According to r²SCAN+rVV10, Rb2PdIBr3 in Amm2 has a minimum Pd–Br interatomic distance of 2.46 Å, a minimum Pd–I interatomic distance of 2.61 Å and a minimum Rb–Br interatomic distance of 3.46 Å.